LAK on r2SCAN geometries gives an In atom (neighbours O at 2.05, 2.14, 2.15, 2.18 and 2.35 Å; nearest metal Zn at 2.98 Å; 7.22 Å from the defect) at an O vacancy holding one H (charge 0; as H on metal; the missing O was bonded to 1 In, 1 Ga and 1 Zn; nearest metals In at 2.0 Å, Zn at 2.1 Å, Ga at 2.5 Å, Ga at 3.2 Å and Zn at 3.5 Å) in amorphous In-Ga-Zn oxide (In:Ga:Zn = 1:2:1) (remark: a learned potential made the glass; this form is never the stable one in HSE06) a net s spin on the atom (in its PAW sphere) of 0.001 electrons, a net p spin on the atom (in its PAW sphere) of 0.001 electrons and a net d spin on the atom (in its PAW sphere) of 0.000 electrons. harmonic transition-state theory on optB88-vdW//rev-vdW-DF2 predicts that the reaction cyclo[CH(SiCl)CHCHCHCH]* → cyclo[CH(Si)CHCHCHCH]* + Cl* on Ni/Si-terminated NiSi(010) (axes b < a < c) (remark: the same calculation in rev-vdW-DF2 missed its lab check on barriers; a lower minimum than the products' lies just after the saddle) has a log10 of the backward rate constant in s⁻¹ (300 °C, per site at unit coverages) of 12.5. r2SCAN on r2SCAN+rVV10 geometries gives a surface W atom (bonded to 10 W, and to N of the adsorbate; 0.1 Å above the adsorbate-free surface's top heavy atom; one of 2 alike) beside the adsorbed product of the step SiMe3(NMe2) → SiMe3* + NMe2* on bare W(110) slab (coverage 0.88 × 10¹⁴ cm⁻²) (remark: the product may have lower forms) a Bader charge of W (ground state) of 0.27 e and a Bader charge of W (with the core hole, counting its charge) of -0.30 e. HSE06 + Boltzmann transport with a constant mean free path predicts that rock salt scandium monoarsenide (Fm-3m) (relaxed using the r2SCAN functional) (remark: not checked against measurements) has a transverse orbital magnetoresistance Δρ/ρ (averaged over three axes, with field times mean free path at 100 T nm) of 1.5 %, a transverse orbital magnetoresistance Δρ/ρ (averaged over three axes, with field times mean free path at 1000 T nm) of 85 %, a longitudinal orbital magnetoresistance Δρ/ρ (averaged over three axes, with field times mean free path at 100 T nm) of 0.10 % and a longitudinal orbital magnetoresistance Δρ/ρ (averaged over three axes, with field times mean free path at 1000 T nm) of 1.5 %. rev-vdW-DF2 predicts that SiH₃SiH₂ on Si-precovered (16.1 nm⁻²), Si-terminated CoSi₂(111) (in-plane cell area 1.12 nm²) has a shortest bond from adsorbate Si to surface Si of 2.36 Å, a longest Si-H bond length within the adsorbate of 1.50 Å and a Si-Si bond length within the adsorbate of 2.35 Å. RPBE at r2SCAN's lattice gives Nᵢ in β-trisilicon tetranitride (P6₃/m) (charge 0, C1 but nearly Cs symmetry, local vibrational mode: the 2nd highest of 2, an asymmetric Si-N-Si stretch, in a phonon gap) (remark: its lab check passed, but had no case like this) a harmonic wavenumber of 814 cm-1. PBEsol on HSE06 geometries predicts that interstitial H next to interstitial N in monoclinic HfO2 (P21/c) (charge +1, spin 1/2, about C1 symmetry, nucleus: Hf with 7 O at 2.03 to 2.30 Å and 1 N at 2.86 Å, 2.86 Å from the atom with the most spin) (remark: this charge is never the stable one) has a net spin on the atom (in its Voronoi cell) of 0.007 electrons. r2SCAN gives an O atom (bonded to 1 In and 3 Zn; 3.91 Å from the defect) at an O vacancy (charge +2; the missing O was bonded to 2 In and 2 Zn; nearest metals In at 2.2 Å, Zn at 2.3 Å, Zn at 2.4 Å, In at 2.5 Å and In at 3.4 Å) in amorphous In-Ga-Zn oxide (In:Ga:Zn = 4:2:3) (remark: not checked against measurements; a learned potential made the glass; without the cell's charged background, about 0.2 eV higher per unit of positive charge; with the core hole its sign may differ) an initial-state O 1s binding-energy shift (relative to its element's mean in the defect-free film) of 0.32 eV and an initial-state O 1s binding-energy shift (relative to the same atom without the defect) of 0.06 eV. rev-vdW-DF2 on r2SCAN+rVV10 geometries predicts that the reaction Si-CH3 + HCl → Si-Cl + CH4 of one molecule with one Si-CH3 bond in OSG (SiCOH) with two methyl groups per three Si atoms (modeled as Si₂₇C₁₈O₄₅H₅₄) (a single typical 1.84 Å bond between the attacked Si (bound to 3 O, 1 C) and the leaving C (bound to 3 H, 1 Si, angles to the bond 111°, 111°, 111°)) (remark: the same calculation in r2SCAN+rVV10 missed its lab check on reaction energies; the glass is a bond-switching model) has a reaction energy (from the free gas and the empty glass, with the by-product removed to the gas, negative if favourable) of -1.00 eV. r2SCAN+rVV10//rev-vdW-DF2 gives CO adsorbed on NiAl(110) exposing both Al and Ni atoms (remark: the same calculation in rev-vdW-DF2 missed its lab check) an adsorption energy (negative if bound) of -1.47 eV and a formation energy (against CH4(g), H2O(g) and H2(g)) of 1.60 eV. ωB97M-V//ωB97X-D3(BJ) gives the gas-phase dissociation Rh(hfac)(C2H4)2⁺ → Rh(hfac)(C2H4) + C2H4⁺ (hfac: hexafluoroacetylacetonato) (remark: not checked against measurements) a dissociation energy at 0 K of 4.12 eV. harmonic transition-state theory on optB88-vdW//rev-vdW-DF2 predicts that the reaction Cu(acac)2* → Cu(CH3C(O)CHC(CH2)O)(acac)* + H* on Al-terminated θ-CuAl2(001) precovered with 21.9 Cu per nm² (1.83 nm² cell, acac: acetylacetonate) (remark: the same calculation in rev-vdW-DF2 missed its lab check on clean surfaces' barriers; the surface itself rearranges; the layer rearranges into a lower form than its reference; an adsorbed state may be short-lived; it may split as it lands; counts from the reactant's rearranged layer; the top may be too high, as its layer is in a higher form than the reactant's; the layer is metastable; may be too fast, as any rise to the separated fragments isn't counted) has a log10 of the forward rate constant in s⁻¹ (200 °C) of 2.9, a log10 of the forward rate constant in s⁻¹ (300 °C) of 4.4 and a log10 of the forward rate constant in s⁻¹ (400 °C) of 5.5. transition-state theory on r2SCAN+rVV10 gives trichloro(cyclopentadienyl)hafnium adsorbed on amorphous Ta₂O₅ with 4.7×10¹⁴ OH/cm² (A = 1.27 nm² per cell) (remark: not checked against measurements; includes a surface proton's move; one patch of a glass that a learned potential made; the slab has a lower form) a Arrhenius activation energy of molecular desorption (250 °C) of 1.93 eV, a log10 of the prefactor of molecular desorption in s⁻¹ (250 °C) of 18.8, a log10 of the rate constant of molecular desorption in s⁻¹ (150 °C) of -4.2, a log10 of the rate constant of molecular desorption in s⁻¹ (250 °C) of 0.3, a log10 of the rate constant of molecular desorption in s⁻¹ (350 °C) of 3.2 and a log10 of the rate constant of molecular desorption in s⁻¹ (450 °C) of 5.3. PBEsol gives charge-compensated La/Ga co-doped polar orthorhombic ZrO₂ (Pca2_1) with La on 3.12% and Ga on 3.12% of cation sites and vacancies on 1.56% of O sites (cell relaxed to zero stress, single Zr₃₀LaGaO₆₃ SQS, all units switched together via the tetragonal structure) (remark: the same calculation in r2SCAN+rVV10 missed its lab check; real films switch at far lower fields) an intrinsic coercive field from the path's steepest slope (forward) of 7.7 MV/cm and an intrinsic coercive field from the path's steepest slope (backward) of 5.4 MV/cm. CCSD(T)//ωB97X-D3(BJ) gives the Cl⁻ + GaCl(NSi₂H₆)⁺ ion-pair channel of gas-phase GaCl₂(NSi₂H₆) under electron impact (remark: not checked against measurements) a thermochemical threshold energy at 0 K of 8.07 eV. rev-vdW-DF2 predicts that solid C12H27B (SMILES CC(C)(C)B(C(C)(C)C)C(C)(C)C) (molecular crystal, space group P63) has a mean B-C bond length of 1.628 Å, a shortest intermolecular H-H contact of 2.32 Å, a shortest intermolecular C-H contact of 2.96 Å and a shortest intermolecular C-C contact of 3.64 Å.